Simulation summary

| Compound | Symmetry | System | Functional | Result |
|---|---|---|---|---|
| Cu₂Sn₂Th(1 1 2) slab | No. 129 | - | PET-MAD | adsorption energy of whole CH4 by a learned potential, which relaxed the structures -0.29 eV; energy of CH4's fragments side by side by a learned potential, which relaxed the structures -0.21 eV |
| NiSnTh(1 0 1) slab | No. 62 | - | PET-MAD | adsorption energy of whole CH4 by a learned potential, which relaxed the structures -0.38 eV; energy of CH4's fragments side by side by a learned potential, which relaxed the structures -0.71 eV |
| ThRhZn | Pnma | (210) surface | PET-MAD | adsorption energy of whole CH4 by a learned potential, which relaxed the structures -0.30 eV |
| InIrLu(2 1 0) slab | No. 62 | - | PET-MAD | adsorption energy of whole CH4 by a learned potential, which relaxed the structures -0.36 eV; energy of CH4's fragments side by side by a learned potential, which relaxed the structures -0.26 eV |
| NiAsP | Pmn21 | (110) surface | PET-MAD | adsorption energy of whole CH4 by a learned potential, which relaxed the structures -0.15 eV |
| IrZnZr(2 1 0) slab | No. 62 | - | PET-MAD | adsorption energy of whole CH4 by a learned potential, which relaxed the structures -0.53 eV |
| LuPtIn | P-62m | (11-21) surface | PET-MAD | adsorption energy of whole CH4 by a learned potential, which relaxed the structures -0.59 eV; energy of CH4's fragments side by side by a learned potential, which relaxed the structures -0.13 eV |
| IrLaZn(1 0 1) slab | No. 62 | - | PET-MAD | adsorption energy of whole CH4 by a learned potential, which relaxed the structures -0.38 eV |
| PbRhTb(112̄1) slab | No. 189 | - | PET-MAD | adsorption energy of whole CH4 by a learned potential, which relaxed the structures -0.38 eV; energy of CH4's fragments side by side by a learned potential, which relaxed the structures 0.05 eV |
| LaRhZn | Pnma | (101) surface | PET-MAD | adsorption energy of whole CH4 by a learned potential, which relaxed the structures -0.27 eV; energy of CH4's fragments side by side by a learned potential, which relaxed the structures -0.41 eV |